{"compound": "gas-phase reaction ZnH2 → ZnH + H", "method": "a collision-limit estimate on r2SCAN-D4//PBE0-D3(BJ)", "remark": "not checked against measurements", "log10 of an upper bound on the high-pressure rate constant in s⁻¹ (200 °C)": -18.8, "log10 of an upper bound on the high-pressure rate constant in s⁻¹ (300 °C)": -12.6, "log10 of an upper bound on the high-pressure rate constant in s⁻¹ (400 °C)": -8.2}
{"compound": "hydrogenated a-SiC containing 42 atom % H (Si40C44H60 supercell)", "system": "reaction Si-Si + HF → Si-F + H-Si of one molecule with one Si-Si bond, at one 2.4 Å bond picked for a low transition state, with the attacked Si bonded to 3 C and 1 Si, and the leaving Si to 3 C and 1 Si at angles of 96°, 101° and 118° to the bond, in the product", "method": "r2SCAN+rVV10", "remark": "the glass is a bond-switching model", "Bader charge of the attacked Si [e]": 2.94, "Bader charge of the leaving Si [e]": 2.72, "Bader charge of the molecule's F [e]": -0.89, "Bader charge of the transferred H [e]": -0.68}
{"compound": "SiO2/GaN stack with interfaces on the polar GaN faces", "system": "Si atom (bonded to 4 O at 1.58 to 1.78 Å; 2.7 Å from the defect's centre; 2.5 Å into the amorphous SiO2 from the interface at the Ga face (0001) of GaN) at a Ga dangling bond (backed by three N) with added H (charge +2; 1.1 Å into the amorphous SiO2 from the interface at the Ga face (0001) of GaN) in a stack", "method": "HSE", "remark": "one small model of the interface; the passivant doesn't stay bonded at the defect; a bond of the stack has broken; the defect has rebonded away from its first site", "intrinsic-atomic-orbital (IAO) charge of Si (ground state) [e]": 1.83}
{"compound": "Co", "space_group": "Fm-3m", "system": "free-standing 0.56 nm diameter [111] nanowire, 14 atoms per repeat", "method": "r2SCAN on rescaled PBEsol geometries", "remark": "a lower magnetic state may have been missed", "density of states at the Fermi level [states/(eV atom)]": 0.808}
{"compound": "AlRu (210) surface", "space_group": "Pm-3m, #221", "system": "unreconstructed, vicinal to (110), most stable step-edge termination (PBEsol, mid-range chemical potentials), lowest-coordinated atom 8-fold Al, excess of 0.5 Al atoms per period relative to bulk plus terraces", "method": "GGA-PBEsol", "remark": "not checked against measurements", "work function [eV]": 4.35}
{"compound": "[RhCl(CO)2]2/purge/SiH3CH3/purge sequence for thermal RhSi ALD on MnP-structured RhSi(011) with Si termination (cell axes b < a < c)", "system": "doses: 10 Pa for 2 s then 100 Pa for 10 s, with 5 s purges", "method": "a mean-field microkinetic model on rev-vdW-DF2 (worse than guessing on published processes)", "remark": "this model missed its lab check; growth from the precursor alone may be false; the model has no sink for the precursor's carbon, so any that stays limits growth; some by-products' volatility is assumed; saturation is unsure, as dense layers rebuild the surface; no growth of RhSi, with solid C favoured; that may be false, as this functional puts deposition too far uphill; not yet steady", "net Rh growth per cycle (100 °C) [atoms/nm²]": 0.053, "net Si growth per cycle (100 °C) [atoms/nm²]": 0.00}
{"compound": "wurtzite-structure Al0.67Sc0.33N with 16.7% of its cation sites occupied by Y", "system": "(0001) film, -3% biaxial strain, one Al24Sc16Y8N48 SQS", "method": "r2SCAN+rVV10", "remark": "this method missed its lab check", "electromechanical coupling kt² [%]": 13.7}
{"compound": "amorphous In-Ga-Zn-O (In:Ga:Zn = 2:1:2)", "system": "Zn atom (bonded to 4 O; to 5 O without the defect; 2.74 Å from the defect) at interstitial H (charge -1; as a hydroxyl; nearest metals Zn at 2.4 Å, In at 2.5 Å, Zn at 2.7 Å, Zn at 2.7 Å and In at 2.9 Å)", "method": "HSE06 on r2SCAN geometries", "remark": "such values missed their lab check; a learned potential made the glass; metals trap two of the electrons, and in HSE06 such forms are almost never as stable as charge +1; includes a lasting rearrangement of the glass", "quadrupole coupling C_Q of ⁶⁷Zn [MHz]": 24.3}